formula  system  theory  d_min(Br–Dy), q = +1 [Å]  Δr(Br) from the lattice site, q = +1 [Å]  d_min(Br–Dy), q = 0 [Å]  Δr(Br) from the lattice site, q = 0 [Å]  d_min(Br–Dy), q = -1 [Å]  Δr(Br) from the lattice site, q = -1 [Å]
bixbyite Dy2O3  bromine dopant on an oxygen site  DD-RSH-CAM  2.60  0.49  2.60  0.48  2.59  0.46